DFT results

rhombohedral RbLaSe2(10-14) slab (space group R-3m, No. 166) / r2SCAN+rVV10 / ionisation energy 4.8 eV
Pd4Pt2Au3Bi (space group I4/mmm), (118) surface / r2SCAN+rVV10 / surface energy σ 1.5 J/m2